DFT results

compound; symmetry; case; method; remark; result
La2Sn5; P2/m; -; HISS; -; D(E) averaged from about 0.4 eV below to about 0.4 eV above EF 0.372 states/eV per atom
Mo₃S₅Te; Cm; two-dimensional (2D) nanosheet, 2 ML; r²SCAN+D3(BJ); -; cleaving energy 0.48 J/m²
RbScTe₂; R-3m; (11-20) slab, 10.6 Å slab; PET-OMat-S (machine-learned potential); -; surface energy per unit area 0.31 J/m²
CdGaSbSe; R3m; (11-20) slab, 10.8 Å slab; HSE06 hybrid DFT; -; surface energy per unit area 0.40 J/m²
BiInSn; I4mm; (100) slab, 7.2 Å slab; r²SCAN+SOC; -; calculated band gap Eg 0.00 eV
Pd2NiF8; C2/m; -; SOGGA; not the ground state; calculated band gap Eg 0.00 eV
Ge₂Si₃Sn₂; P1; antimony atom occupying a silicon lattice site (site 5 of 6), 1/12 substitution; HSE06 hybrid DFT; doubtful: it includes the strain energy of another functional's geometry; substitution energy E_sub 0.85 eV
Ir2ZnGa; P4/mmm; (110) surface, 6.4 Å film; r²SCAN+SOC; -; D(E) averaged from about 0.2 eV below to about 0.2 eV above EF 0.674 states/eV per atom
Mg2SeTe; R3m; S substituting for Se, 1 in 16; r2SCAN meta-GGA; -; "lattice constant a 4.377 angstrom; unit-cell edge length c 21.52 angstrom; average bond length at the dopant site (4 nearest neighbors) 2.522 angstrom; ΔV/V (per-atom volumes) -0.443 %"
Cr₇W; R-3m; neutral chromium vacancy (next to 7 Cr and 1 W), Cr-rich case, periodic cell with 32 atoms; MACE-MPA-0 (machine-learned potential); -; formation enthalpy 3.19 eV
HKSn; P2₁/m; (010) slab, 6.9 Å slab; r²SCAN+SOC; doubtful: it includes the strain energy of another functional's geometry; surface energy per unit area 0.31 J/m²
Pt3Ag5; P4/mmm; Mg substituting for Ag (site 2 of 3), 1 in 20; mBEEF; -; D(E) averaged from about 0.4 eV below to about 0.4 eV above EF 0.697 states/eV per atom